Within r²SCAN, MgCdZnS3 in R3m (-2% uniaxial strain along [11-20]) is found to have a low-frequency dielectric constant of 8.0.
Within r2SCAN+D3(BJ), YVS<sub>4</sub> in P-1 (at 1 GPa) is found to have an average volume per atom of 23.3 Å^3/atom.
ZnHg4SSeTe3 in Cm (on the lattice of CdHg4SSeTe3) was studied in HSE06, where its calculated E<sub>g</sub> equals 0.00 eV.
Within HSE06, MnFeO<sub>2</sub> in P4/mmm (remark: doubtful: it includes the strain energy of another functional's geometry) is found to have an E<sub>f</sub> of -1.29 eV atom⁻¹.
Within r²SCAN, GaAl<sub>2</sub>Sb<sub>3</sub> in I-4m2 (at 1.5 GPa) is found to have a calculated E<sub>g</sub> of 1.10 eV.
Within HLE16, Au<sub>4</sub>Se<sub>4</sub>Br<sub>3</sub>F in P1 is found to have a hole effective mass (harmonic mean over directions) of 2.295 m_e.
Within GGA-PBEsol, Mg<sub>6</sub>ZnSi in Pm-3 is found to have a K<sub>0</sub> of 46 GPa.
Within revTPSS, Hf<sub>4</sub>N in Pm-3m (-0.75% uniaxial strain along [001]) is found to have a near-Fermi-level density of states (DOS, window half-width ≈ 0.2 eV) of 0.859 states/eV per atom, an E<sub>strain</sub> of 0.606 meV per atom and a uniaxial stress (+ tensile, − compressive) of -1.448 GPa.
low-pressure magnesium boron nitride (+3% uniaxial strain along [1-100], other dimensions held) was studied in r²SCAN, where its average nearest-neighbor distance equals 1.745 Å, its shortest N nearest-neighbour distance equals 1.342 Å and its longest N–X distance (X = first-shell neighbor) equals 2.076 Å.
Within GGA-PBEsol, InAu<sub>2</sub>AsS<sub>4</sub> in P1 (at 4 GPa) (remark: without LO-TO splitting) is found to have an ω<sub>max</sub>(Γ) of 366 cm-1.
Within GGA-PBEsol, CsRbAu<sub>2</sub>Br<sub>2</sub>F<sub>4</sub> in Cm is found to have a VRH shear modulus G of 3.14 GPa, a Hill-averaged Young's modulus of 8.41 GPa, a Poisson's ratio (Voigt–Reuss–Hill average) of 0.337, a longitudinal wave speed c<sub>L</sub> in a polycrystal of 1.576 km s⁻¹, a polycrystalline transverse sound velocity of 0.782 km s⁻¹ and a θ<sub>D</sub>^el of 86.68 K.
Within GGA-PBEsol, Ag<sub>2</sub>Si in Immm is found to have an average volume per atom of 16.0 Å^3/atom.